formula	system	functional	remark	result
reaction Ru(dmbd)(CO)3* + O* → Ru(CH3C(CH)C(CH2)CH3)(CO)3* + OH* on Ru(0001)	dmbd: 2,3-dimethylbutadiene	harmonic transition-state theory on r2SCAN+rVV10//rev-vdW-DF2	the same calculation in rev-vdW-DF2 missed its lab check on barriers; a ligand is bound by another atom than usual	log10 of the forward rate constant in s⁻¹ (200 °C, per site at unit coverages) -7.4; log10 of the forward rate constant in s⁻¹ (300 °C, per site at unit coverages) -3.7; log10 of the forward rate constant in s⁻¹ (400 °C, per site at unit coverages) -1.1
breakup of the adsorbed Ir(hfac)(CO) complex into surface-bound Ir(CO) and hfac fragments on the iridium (211) surface	hfac: hexafluoroacetylacetonate	harmonic transition-state theory on RPBE//rev-vdW-DF2	no saddle was found on the path	log10 of the forward rate constant in s⁻¹ (200 °C) 13.0; log10 of the forward rate constant in s⁻¹ (300 °C) 13.1; log10 of the forward rate constant in s⁻¹ (400 °C) 13.1; log10 of the backward rate constant in s⁻¹ (300 °C, per site at unit coverages) 5.2
decomposition of surface-bound CH₂F₂ to surface-bound CHF₂ and hydrogen adatom on Rh(111)	-	harmonic transition-state theory on r2SCAN+rVV10//rev-vdW-DF2	the same calculation in rev-vdW-DF2 missed its lab check on barriers; the slab's lower magnetic state isn't used	log10 of the forward rate constant in s⁻¹ (200 °C) 6.9; log10 of the forward rate constant in s⁻¹ (300 °C) 7.8; log10 of the forward rate constant in s⁻¹ (400 °C) 8.4; log10 of the backward rate constant in s⁻¹ (300 °C, per site at unit coverages) 4.3; log10 of the reaction probability per collision from the gas (300 °C) -4.3
reaction MoO2(CH3C(O)CHC(CH2)O)(acac)* → MoO2(acac)* + CH3C(O)CHC(CH2)O* on Mo(321)	acac: acetylacetonate	harmonic transition-state theory on r2SCAN+rVV10//rev-vdW-DF2	the same calculation in rev-vdW-DF2 missed its lab check on barriers; the barrier may be far too high, as the path may not begin at the reactant's lowest pose; an earlier saddle may be higher	log10 of the forward rate constant in s⁻¹ (200 °C) 4.9; log10 of the forward rate constant in s⁻¹ (300 °C) 6.4; log10 of the forward rate constant in s⁻¹ (400 °C) 7.4; log10 of the backward rate constant in s⁻¹ (300 °C, per site at unit coverages) -4.8